BiGa₂N₃ (Cm, monoclinic) / r2SCAN / orientationally averaged effective hole mass (harmonic average): 1.432 m₀